First-principles data

[r2SCAN] Hf₃RhIrCuAl₃ [P6̄]: optical dielectric constant (real part, 633 nm) = -1.3, imaginary part of the relative permittivity at 633 nm = 25
[r2SCAN] Ag₆GaAl₅ [C2/m]: optical dielectric constant (real part, 633 nm) = -17, imaginary part of the relative permittivity at 633 nm = 19
[r2SCAN] Y₂AgZn₃Al₄ [P4̄m2]: optical dielectric constant (real part, 633 nm) = 1.4, imaginary part of the relative permittivity at 633 nm = 22
[r2SCAN] Mg₄RhAu₃ [P4/mmm]: optical dielectric constant (real part, 633 nm) = -20, imaginary part of the relative permittivity at 633 nm = 13
[r2SCAN] SrScMgPt2 [I-4m2]: optical dielectric constant (real part, 633 nm) = -1.3, imaginary part of the relative permittivity at 633 nm = 12
[r2SCAN] NbRh [P2/m]: optical dielectric constant (real part, 633 nm) = -6.0, imaginary part of the relative permittivity at 633 nm = 28
[r2SCAN] Cu6ZnSi [P-6m2]: optical dielectric constant (real part, 633 nm) = -13, imaginary part of the relative permittivity at 633 nm = 8.1
[r2SCAN] CaAgAu₂Al₂ [P3̄m1]: optical dielectric constant (real part, 633 nm) = -5.7, imaginary part of the relative permittivity at 633 nm = 14
[r2SCAN] Zr₄Ru₃Pd [Pmmm]: optical dielectric constant (real part, 633 nm) = 1.1, imaginary part of the relative permittivity at 633 nm = 19
[r2SCAN] CaAg₅Ga₇ [Imm2]: optical dielectric constant (real part, 633 nm) = -18, imaginary part of the relative permittivity at 633 nm = 25
[r2SCAN] Y₆GeP₂S₃ [C2/m]: optical dielectric constant (real part, 633 nm) = 4.3, imaginary part of the relative permittivity at 633 nm = 6.1
[r2SCAN] Zr₂NiPt [P2₁/m]: optical dielectric constant (real part, 633 nm) = 0.42, imaginary part of the relative permittivity at 633 nm = 19
[r2SCAN] PtInGe [P4/nmm]: optical dielectric constant (real part, 633 nm) = -12, imaginary part of the relative permittivity at 633 nm = 14
[r2SCAN] Nb2PdAl3 [P63/mmc]: optical dielectric constant (real part, 633 nm) = 2.9, imaginary part of the relative permittivity at 633 nm = 23
[r2SCAN] MgIn₃Sn₂ [Cmmm]: optical dielectric constant (real part, 633 nm) = -40, imaginary part of the relative permittivity at 633 nm = 21
[r2SCAN] β′-AgZn: optical dielectric constant (real part, 633 nm) = -12, imaginary part of the relative permittivity at 633 nm = 2.8